DFT results

Within r2SCAN+rVV10, an isolated slab with 4 metal-atom layers built from bulk antipolar Pbca HfO₂ in the (100) orientation (Miller indices referred to a 10.0 × 5.2 × 5.0 Å cell, clean surface) (remark: the same calculation in HSE06 missed its lab check; it may have no barrier to the lower form; only metastable; the k-mesh can miss a band edge) is found to have an ionisation energy (from the bulk band edge, mean of both faces) of 7.98 eV. a vacuum-separated Hf₀.₅Zr₀.₅O₂ (101) slab containing 5 cation planes and constructed from the tetragonal structure (space group P42/nmc) (layered order with alternate Hf and Zr planes, 3.6 × 3.6 × 5.2 Å reference cell for indices, +3% biaxial lattice strain, no surface passivation) was studied in one-shot HSE06 on r2SCAN+rVV10 orbitals and geometries (remark: not checked against measurements; it may have no barrier to the lower form; only metastable; the k-mesh can miss a band edge), where its ionisation energy (polarization's positive face) equals 7.60 eV, its ionisation energy (polarization's negative face) equals 7.71 eV, its electron affinity (polarization's positive face) equals 2.18 eV, its electron affinity (polarization's negative face) equals 2.29 eV and its theoretical band gap (counting any surface states) equals 5.42 eV.